DFT results

Formula  Symmetry  System  Method  E$_{vac}$ − E$_{VBM}$ [eV]
HfMo2O8  -  sheet  r2SCAN  9.20
AgIn$_2$Te$_3$I(010) surface  Cm  6.7 Å film  AM05  4.82
ZrICl  C2/m  sheet, 2 layers  revTPSS  4.09
NaSbS2  -  (001) film, about 11 Å thick, with Ag for the outermost Na  optB88-vdW  5.29
La2PtN2  I4/mmm  (001) surface, 12.6 Å film  HSE12+SOC  2.77
Cs$_2$SnBr$_4$I$_2$(100) surface  I4/mmm  11.9 Å film  r2SCAN  6.56
Mg$_2$Cd$_3$STe$_4$(100) surface  Imm2  4.5 Å film  PBEsol  5.78
CrOCl  -  oxygen-site nitrogen (N$_{\mathrm{O}}$) in a sheet, 12.5% N  HSE06  7.68